First-principles data

NdScSb (I4/mmm) by r2SCAN+rVV10 -> mean Bader basin volume (Nd) 24.6 Å³, mean Bader basin volume (Sc) 17.1 Å³, mean Bader basin volume (Sb) 40.0 Å³
ordered Ni3Sb0.8As0.2 (P4/mmm) by r2SCAN -> mean Bader basin volume (Ni) 11.1 Å³, mean Bader basin volume (Sb) 16.2 Å³, mean Bader basin volume (As) 14.3 Å³
La6Pt4Sn (Cmcm) by r2SCAN -> mean Bader basin volume (La) 24.8 Å³, mean Bader basin volume (Pt) 33.7 Å³, mean Bader basin volume (Sn) 46.1 Å³
PdSnSb (P21/c) by r2SCAN -> mean Bader basin volume (Pd) 19.9 Å³, mean Bader basin volume (Sn) 22.7 Å³, mean Bader basin volume (Sb) 26.3 Å³
Ag3PbCl8 (Cm) by r2SCAN+rVV10 -> mean Bader basin volume (Ag) 17.9 Å³, mean Bader basin volume (Pb) 23.2 Å³, mean Bader basin volume (Cl) 27.9 Å³
Ca3AgBi3 (C2/m) by r2SCAN+rVV10 -> mean Bader basin volume (Ca) 15.8 Å³, mean Bader basin volume (Ag) 25.7 Å³, mean Bader basin volume (Bi) 44.7 Å³
CaHgSi (Cmcm) by r2SCAN -> mean Bader basin volume (Ca) 14.3 Å³, mean Bader basin volume (Hg) 29.8 Å³, mean Bader basin volume (Si) 25.7 Å³
K6SrO4 (P63mc) by r2SCAN -> mean Bader basin volume (K) 20.8 Å³, mean Bader basin volume (Sr) 17.4 Å³, mean Bader basin volume (O) 21.6 Å³